Simulation summary

formula; space group; system; functional; remark; result
In2Hf3N4; P-3m1; -; BEEF-vdW; -; D(E) averaged from about 0.2 eV below to about 0.2 eV above EF 0.210 states/eV per atom
NbMoRu2Co2; Cm; -1.5% biaxial strain in the (001) plane, other dimensions held; PBEsol; -; computed band-gap energy 0.00 eV
Zr2Co2Sn; P4/mbm; +3% uniaxial strain along [001]; BEEF-vdW; -; volume per atom 17.3 A^3/atom
Al4B2N2As3P; P1; -; PET-OMAD-S (machine-learned potential); -; volume per atom 14.8 A^3/atom
InAl4PSb4; R3m; on the lattice of GaAl4PSb4; HSE06; -; computed minimum direct band gap 0.370 eV
HgCd4S2Te3; R3m; -; Stillinger-Weber (force field); without LO-TO splitting; ω_max(Γ) 343 cm-1
TlBiF6; R-3; -; r2SCAN; -; volume per atom 16.3 A^3/atom
Ca3NiTiO6; R-3c; -; r2SCAN; -; computed band-gap energy 2.32 eV
Sr3FeNb2O9; P-3m1; -; PBEsol; -; "D(E) averaged from about 0.4 eV below to about 0.4 eV above EF 0.163 states/eV per atom; spin polarization near the Fermi level -96.15 %; highest spin magnetic moment among all atomic sites 3.574 μ_B"
SrPbZrVO6; F-43m; on the lattice of SrCaZrVO6; LDA; -; total magnetic moment per atom 0.07 Bohr magnetons per atom
BaSrScFeO6; F-43m; -; SevenNet-0 (machine-learned potential); not the ground state; "c11 41.04 GPa; c12 153.6 GPa; c44 50.77 GPa"
Ba2SrIn3Ge3H3; R3; -; MS1; -; volume per atom 23.5 A^3/atom
LiTmSe2; R-3m; -; PBEsol; -; volume per atom 21.8 A^3/atom
C4H10N2Se4; P21/c; -; HSE06+D3(BJ); -; E_f -0.03 eV atom⁻¹
Cu2BiScSe4; Fmm2; -; PBEsol; -; volume per atom 25.3 A^3/atom
Pb7S2Se2Te3; C2/m; -; PET-OMat-S (machine-learned potential); -; bulk modulus K 40 GPa